Task: estimate the rev-vdW-DF2 result for CH3I adsorbate on RuAl(100), Al-terminated (remark: this method missed its lab check).
Answer: adsorption energy, with more negative values meaning stronger binding -0.49 eV and energy of formation from CH4(g), HI(g) and H2(g) 0.17 eV

Task: estimate the GGA-PBEsol result for Fe migration by the interstitial mechanism in monoclinic HfO2 (P21/c) (path: the lowest for long-range travel, charge +3) (remark: a change of spin could lower the barrier; a rival form or path lies close; the supercell may bias an open shell's anisotropy; not checked against measurements).
Answer: lowest principal component of the activation elastic dipole tensor, transition state minus the orientation average of the ground state (positive if the crystal expands) 0.8 eV, intermediate principal value of the saddle-point elastic dipole tensor relative to the orientation-averaged ground state (positive = expansive) 8.8 eV and largest eigenvalue of ΔPij = Pij(saddle) − ⟨Pij(ground state)⟩ averaged over orientations (positive for lattice expansion) 18.0 eV

Task: estimate the r²SCAN result for the 15 O atoms (those within 4 Å of the defect) at an O vacancy holding one H (charge +1; as H on metal; the missing O was bonded to 1 In, 1 Ga and 2 Zn; nearest metals Ga at 1.9 Å, In at 2.3 Å, Zn at 2.6 Å, Zn at 3.1 Å and In at 3.6 Å) in amorphous InGaZnO4 (remark: not checked against measurements; a learned potential made the glass; includes a lasting rearrangement of the glass; without the cell's charged background, about 0.2 eV higher per unit of positive charge).
Answer: mean initial-state O 1s core-level shift (CLS) in binding energy vs. the same atoms without the defect -0.05 eV

Q: What does ωB97M(2) with measured sublimation enthalpies and rev-vdW-DF2's formation energy of the solid give for the reaction Mo((CH3)3CN)2(N(CH3)2)2(g) + 4 SiH3Cl(g) → MoSi2(s) + 2 CH3C(CH2)CH3(g) + 2 CH3NCH2(g) + 2 SiCl2(g) + 8 H2(g) + N2(g) (remark: the same calculation in ωB97M-V missed its lab check)?
A: The reaction enthalpy at 298 K is 3.72 eV.

Task: estimate the r2SCAN (VASP) result for C_As at the (110) APB in cubic GaAs (gallium arsenide) (F-43m) (after shear displacement parallel to the boundary plane, starting from the ideal structure, defect charge q = -1) (remark: not checked against measurements; the reference site may not be converged).
Answer: segregation energy at the site closest to the fault plane (negative = bound) 0.116 eV and segregation energy at the lowest-energy site near the fault (negative = bound) -0.073 eV

Q: What does optB88-vdW//r2SCAN+rVV10 give for the reaction N-H* + AlEt3 → N-AlEt2* + C2H6 (AlEt3 = triethylaluminium) on a-Si3N4 surface bearing 4.3 NH2 groups and 4.3 NH groups per nm² (in-plane cell area 1.16 nm²) (remark: r2SCAN+rVV10 missed its lab check on barriers; its edge-sharing tetrahedra may be unusually reactive; one patch of a glass that a learned potential made; the slab has a lower form)?
A: The barrier height measured from the adsorbed state is 1.02 eV and the apparent activation energy relative to the separated reactants is -0.85 eV.

Q: What does PW6B95-D3(BJ)//ωB97X-D3(BJ) give for the reactant-complex minimum on the gas-phase potential energy surface for the oxidative addition RhCl(PF3)2 + CH4 → RhH(CH3)Cl(PF3)2 (2S+1 = 1) (remark: not checked against measurements)?
A: The relative enthalpy ΔH at 298 K (isolated reactants taken as zero) is -39.1 kJ mol⁻¹.

Q: What does r2SCAN+rVV10 give for bis(ethylbenzene)molybdenum adsorbed on a full inhibitor layer of butylphosphonic acid (bound by BuPO3H2 + OH* → PC4H10O3* + H2O; 3.4 per nm²), less one molecule per cell, on amorphous SiO2 with 4.1 OH per nm² (1.45 nm² cell) (remark: a better pose may have been missed; one patch of a glass that a learned potential made; the slab has a lower form)?
A: The closest approach of the molecule's H to any inhibitor O atom is 2.44 angstrom, the z(Mo, precursor) − z(top heavy atom, undisturbed layer) is -2.0 angstrom and the Bader charge of the adsorbate is 0.04 e.

Q: What does r2SCAN ΔSCF on r2SCAN+rVV10 geometries give for a C atom (in C9H24HfN3; bonded to 3 H and N; one of 3 alike) of the adsorbed product of the step O-H* + Hf(NEtMe)4 → O-Hf(NEtMe)3* + HNEtMe on hydroxylated α-Al2O3(0001) surface with 15.3 bridging OH groups per nm² (adsorption density 0.73 nm⁻²) (remark: its lab check passed, but had no case like this; the product may have lower forms)?
A: The C 1s binding energy (referenced to the vacuum level of the adsorbate-free surface, calibrated to one measured line) is 289.27 eV.

Q: What does r2SCAN+rVV10//rev-vdW-DF2 give for the reaction CCHCH2CO* → CCHCHCO* + H* on Ru(0001) (remark: the same calculation in rev-vdW-DF2 missed its lab check)?
A: The intrinsic activation energy of the surface step, from the adsorbed reactant is 0.22 eV.

Task: estimate the r2SCAN+rVV10 result for the removal of one surface atom as SiCl(g) on Si(111) capped by a monolayer of Cl, one on each topmost Si (1.15 nm² slab cell) (remark: not checked against measurements; an upper bound).
Answer: lowest-energy removal cost among the sites examined, any ligands taken off the surface 6.27 eV

Task: estimate the LAK on r2SCAN geometries result for an O atom (bonded to 4 Ga; 3.12 Å from the defect) at an O vacancy (charge 0; the missing O was bonded to 2 Ga and 1 Zn; nearest metals Ga at 1.6 Å, Ga at 1.8 Å, Zn at 2.5 Å, Ga at 3.0 Å and Ga at 3.3 Å) in amorphous Ga-Zn-O with Ga:Zn = 5:1 (remark: such values missed their lab check; a learned potential made the glass).
Answer: ¹⁷O quadrupolar coupling constant C_Q 3.03 MHz